Simulation summary

cubic PbSr₆O₈ (space group Fm3̄m) | r²SCAN | hole effective mass (harmonic mean over directions) 4.221 mₑ
trigonal AgYSeS (space group P3m1), 1 + 1 superlattice | PET-OMAD-S (machine-learned potential) | single-crystal elastic constant C44 8.20 GPa | maximum zone-centre phonon frequency ω_max of the modelled cell 232.8 cm-1 | Hill-averaged Poisson ratio 0.375 | polycrystalline longitudinal sound velocity 3.955 km s⁻¹ | transverse elastic wave velocity in the polycrystal 1.766 km s⁻¹ | elastic-constant Debye temperature T_D 207.0 K
WNb2Al (space group P4/mmm) | PET-OMAD-S (machine-learned potential) (remark: without LO-TO splitting) | ω_max(Γ) 304 cm-1
Mg2GaGe (space group Amm2) | GGA-PBEsol | mean atomic volume 20 A^3/atom
tetragonal CuTi₂ZrO (space group I4/mcm) | GGA-PBEsol | ΔE_f -1.2 eV per atom
trigonal Al₈LaZn₃ (space group P3m1) | HSE | D(E) averaged from about 0.4 eV below to about 0.4 eV above E_F 0.386 states/eV per atom
sphalerite zinc selenide, +0.5% uniaxial strain along [110] | r²SCAN | mass density 5.264 g/cm³ | ⟨d_NN⟩ 2.453 Å | shortest bond length from Se to its first coordination sphere 2.453 Å | longest Se–neighbour distance in the first coordination sphere 2.456 Å | ⟨ε_⊥⟩ -0.147 %; vs experiment: unstrained ZnSe (sphalerite, F-43m): density 5.264 g/cm³
K2CdSnS4 (space group C2) | r2SCAN+D3(BJ) | ΔE_f -1.1 eV per atom